First-principles data

r²SCAN+rVV10 predicts that LaCd(100) on a FeNi3(100) substrate has a work of separation W_sep of 3.35 J/m2, a minimum interfacial distance of 2.53 Å and a contact potential Vc of -1.93 eV.
r²SCAN+rVV10 gives P63/mmc Pt2B(0001) on Fm-3m Cu(111) a work of separation W_sep of 3.90 J/m2, a minimum interfacial distance of 2.46 Å and a contact potential Vc of 0.502 eV.
r²SCAN+rVV10 gives Be(0001) on a TiSi2(001) [Fddd] substrate a work of separation W_sep of 2.80 J/m2, a minimum interfacial distance of 2.20 Å and a contact potential Vc of 1.68 eV.
r²SCAN+rVV10 gives ZrB12(100) on a TiAl3(112) substrate a work of separation W_sep of 3.78 J/m2, a minimum interfacial distance of 2.17 Å and a contact potential Vc of 0.635 eV.
r²SCAN+rVV10 predicts that Ti2O(0001) on a Cu3Al(100) substrate has a work of separation W_sep of 3.94 J/m2, a minimum interfacial distance of 2.50 Å and a contact potential Vc of -0.247 eV.
r²SCAN+rVV10 predicts that Ti2AlC(0001) on a Be(0001) substrate has a work of separation W_sep of 4.36 J/m2, a minimum interfacial distance of 2.43 Å and a contact potential Vc of -0.618 eV.
r²SCAN+rVV10 gives CdTe(110) on a cubic ZrO2(111) substrate, coincidence cell 2 a work of separation W_sep of 0.398 J/m2, a minimum interfacial distance of 2.30 Å and an interface dipole barrier of 0.214 eV.
r²SCAN+rVV10 gives InF3(01-12) on a GaAs(110) substrate a work of separation W_sep of 0.813 J/m2, a minimum interfacial distance of 1.90 Å and an interface dipole barrier of 0.280 eV.